Formula  Case  Theory  Remark  Back-bond strength as mean ICOHP before modification, Si–Si bonds that stay intact at surface Si bonding to 1 added H [eV]  Back-bond strength as mean ICOHP after modification, intact Si–Si bonds of surface Si bonded to 1 added H [eV]
HBr/Si(100) at a coverage of 5.1 HBr per nm², starting from the clean p(2×2) buckled-dimer surface  A = 1.18 nm² per surface cell  r2SCAN+rVV10  a rebuilt layer, which a real surface needn't reach; from a provisional projection  -5.51  -5.41